{"compound": "TiSi2", "space_group": "Fddd, no. 70", "system": "vacancy-assisted Ge migration, on Si's site, paired with a vacancy of Si, axes a < b < c", "method": "RPBE on r2SCAN geometries", "remark": "the same calculation in r2SCAN missed its lab check", "extrinsic diffusion activation energy (fixed vacancy concentration) [eV]": 0.43}
{"compound": "amorphous HfO2 surface with an F coverage of 6.7 nm⁻²", "system": "ligand transfer F* + Zn(CH3)2 → CH3* + ZnF(CH3), which hands CH3 to a top Hf atom (originally bonded to 5 F and 1 O), 1.19 nm² cell", "method": "HSE06-D3(BJ)//r2SCAN+rVV10", "remark": "r2SCAN+rVV10 missed its lab check on barriers; a higher saddle may lie on the way; a lower path may exist; one patch of a glass that a learned potential made; the barrier may be largely the molecule's release from another site; the surface is metastable, as it has a lower form", "intrinsic activation energy (relative to the adsorbed reactant) [eV]": 1.40, "relative energy of the transition state, with the separated reactants as zero [eV]": 0.36, "Ea,rev (from the adsorbed products) [eV]": 0.33, "Ea,overall (largest rise from any state to a later one, incl. desorption) [eV]": 2.17}
{"compound": "a single Mo adatom on one layer of pseudomorphic Co on Cu(111)", "method": "PBEsol", "remark": "the added element's arrangement is assumed", "shortest distance to an Co atom at the most stable adsorption site [Å]": 2.16, "adatom height at the lowest-energy site, relative to the outermost atom of the clean surface [Å]": 1.40, "Bader charge at the most stable site [e]": 0.47, "magnitude of the adatom's Hirshfeld magnetic moment (spin only) at the lowest-energy site [μ_B]": 0.53, "energy in the hcp hollow less that in the fcc hollow [eV]": -0.251}
{"compound": "Mo(110)/a-SiO2/Mo(110) (+1.8 O/nm²)", "system": "Mo atom (bonded to 1 O at 2.31 Å, 10 Mo at 2.56 to 3.30 Å and 1 Si at 2.80 Å; 3.9 Å from the defect's centre; 0.3 Å outside the electrode's outer plane) at Cl on O's site (2.0 Å into the amorphous SiO2 from the electrode's outer plane) in a stack", "method": "PBEsol ΔSCF on r2SCAN geometries", "remark": "atoms' shifts narrowly missed their lab check; one small model of the interface; the stack has a lower, rebuilt form; includes a wider rearrangement of the stack; atoms move off their sites", "EB(Mo 3d, with defect) − EB(Mo 3d, same atom without defect) [eV]": 0.14, "initial-state contribution to the Mo 3d core-level shift relative to the same atom without the defect [eV]": 0.12, "final-state (screening) contribution to the Mo 3d binding energy shift relative to the same atom in the defect-free structure [eV]": 0.02}
{"compound": "Er-doped wurtzite GaN with Er on 4.17% of cation sites", "system": "stress-free, one quasi-random Ga46Er2N48 cell, uniform polarization reversal through the layered hexagonal structure", "method": "HSE06 on r2SCAN+rVV10 geometries", "remark": "4f levels left out", "theoretical VBM–CBM gap (at the transition state) [eV]": 2.65}
{"compound": "(110) face of bare tantalum", "system": "ordered monolayer of the carboxylic acid C5H10O2 (R-COOH → RCOO* + ½ H2, R = butyl), 4.35 molecules per nm², 1 per cell", "method": "BEEF-vdW on rev-vdW-DF2 geometries", "remark": "not checked against measurements", "work function of the surface without the monolayer [eV]": 5.01}
{"compound": "amorphous form of InGaZnO4", "system": "Zn atom (bonded to 4 O; 3.95 Å from the defect) at an O vacancy holding two H (charge 0; as two H on metals; the missing O was bonded to 2 In, 1 Ga and 1 Zn; nearest metals In at 2.1 Å, Zn at 2.2 Å, Ga at 2.3 Å, In at 2.6 Å and Zn at 3.0 Å)", "method": "r2SCAN", "remark": "not checked against measurements; a learned potential made the glass; with the core hole its sign may differ", "initial-state Zn 1s core-level binding energy shift relative to the Zn average in the defect-free film [eV]": -0.31, "initial-state Zn 1s core-level binding energy shift relative to the same atom in the defect-free structure [eV]": -0.33}
{"compound": "BN", "space_group": "F-43m", "system": "coherent twin boundary on (111), a rotation twin", "method": "PBEsol on r2SCAN geometries", "electron potential energy discontinuity at the fault, positive if higher on the cation-face side [eV]": 0.039}
{"compound": "octafluorocyclobutane adsorbed on amorphous SiO2 with 4.1 OH per nm²", "system": "coverage 0.69 per nm², intact", "method": "r2SCAN+rVV10", "remark": "this method missed its lab check; one small patch, and a learned potential made the glass; the surface is metastable, as it has a lower form", "binding energy to the surface (negative if bound) [eV]": -0.62}
{"compound": "β-Si3N4", "system": "nitrogen–silicon divacancy, charge 0, spin 1/2, on the N site with 3 Si at a mean 1.73 Å, about Cs symmetry, nucleus: Si with 4 N at 1.73 to 1.74 Å, 4.04 Å from the atom with the most spin, mean of 2 alike", "method": "HSE06", "spin density integrated over the atom's Voronoi cell [electrons]": 0.003, "l = 1 component of the spin population in the atom's PAW sphere [electrons]": 0.001, "atomic d spin population ρd (PAW sphere) [electrons]": 0.001}
{"compound": "HF on fluorinated rutile TiO2(110) (5.2 terminal F and 5.2 bridging F per nm²)", "system": "coverage 0.87 per nm², intact", "method": "RPBE-D3//r2SCAN+rVV10", "remark": "not checked against measurements; depends on the slab's thickness; the surface is metastable, as it has a lower form", "binding energy to the surface (negative if bound) [eV]": -0.17}
{"compound": "a 4-layer stack of MoS2 in AbA BcB CbC BcB stacking", "system": "sites lettered from the bottom, anions in capitals", "method": "r2SCAN+rVV10", "remark": "not checked against measurements", "E_VBM(Γ) − E_vac (top side) [eV]": -5.558, "VBM weight on layer 1 from the bottom [%]": 10, "VBM weight on layer 2 from the bottom [%]": 40, "VBM weight on layer 3 from the bottom [%]": 40, "VBM weight on layer 4 from the bottom [%]": 10, "K-valley conduction band edge Ec relative to the vacuum level on the upper side [eV]": -4.439}